## Ga4BAs5 [I-4m2], -2% uniaxial strain along [100]
DFT-r2SCAN results
remark: without LO-TO splitting
maximum zone-center phonon frequency (no LO-TO splitting): 582 cm-1

## ordered Sr0.5Ca0.5Se2 [P2/c, monoclinic]
HSEsol results
remark: without LO-TO splitting
maximum zone-center phonon frequency (no LO-TO splitting): 262 cm-1

## Ge2Ru [C2/m, monoclinic], +1% [100] uniaxial strain, lateral dimensions fixed
DFT-r2SCAN results
remark: without LO-TO splitting
maximum zone-center phonon frequency (no LO-TO splitting): 323 cm-1

## ordered In0.2Al0.8P [R3m, rhombohedral]
GFN1-xTB (tight binding) results
remark: without LO-TO splitting
maximum zone-center phonon frequency (no LO-TO splitting): 409 cm-1

## Rb2SnSrTe4 [I-42m, tetragonal]
DFT-HSE06 results
remark: without LO-TO splitting
maximum zone-center phonon frequency (no LO-TO splitting): 184 cm-1

## wolframite-type scandium orthotantalate, (010) biaxial strain, ε = -0.75%
SevenNet-0 (machine-learned potential) results
remark: without LO-TO splitting
maximum zone-center phonon frequency (no LO-TO splitting): 793 cm-1

## ordered ZnSn0.5Ge0.5P2 [I-4, tetragonal]
DFT-r2SCAN results
remark: without LO-TO splitting
maximum zone-center phonon frequency (no LO-TO splitting): 375 cm-1

## Mo2NZr [P4/nmm, tetragonal], lattice parameters set to ZrNb2N values
PET-OMAD-S (machine-learned potential) results
remark: without LO-TO splitting
maximum zone-center phonon frequency (no LO-TO splitting): 449 cm-1

## NbSe2 (niobium(IV) selenide) [P63/mmc, hexagonal]
r²SCAN+D3(BJ) results
remark: without LO-TO splitting
maximum zone-center phonon frequency (no LO-TO splitting): 314 cm-1

## F6HgNaRb2 [Fm-3m, cubic]
PET-MAD-S 1.6 (machine-learned potential) results
remark: without LO-TO splitting
maximum zone-center phonon frequency (no LO-TO splitting): 486 cm-1

## Au2Cu4Pt [I4/mmm, tetragonal]
DFT-PBEsol results
remark: without LO-TO splitting
maximum zone-center phonon frequency (no LO-TO splitting): 241 cm-1

## Ag3PO4 [P-3m1], +1% uniaxial strain along [11-20], other dimensions held
DFT-PBEsol results
remark: without LO-TO splitting
maximum zone-center phonon frequency (no LO-TO splitting): 972 cm-1

## Hf2N3Ru [Immm, orthorhombic]
HISS results
remark: without LO-TO splitting
maximum zone-center phonon frequency (no LO-TO splitting): 669 cm-1

## Ag2BaS4Sn [I222, orthorhombic], [010] axis strained uniaxially by -1.2%
MACE-MPA-0 (machine-learned potential) results
remark: without LO-TO splitting
maximum zone-center phonon frequency (no LO-TO splitting): 323 cm-1

## A15 IrV3, strained +2.25% in shear between [001] and [110]
HISS results
remark: without LO-TO splitting
maximum zone-center phonon frequency (no LO-TO splitting): 338 cm-1

## HfN4Nb2V [P3m1, trigonal]
DFT-PBEsol results
remark: without LO-TO splitting
maximum zone-center phonon frequency (no LO-TO splitting): 673 cm-1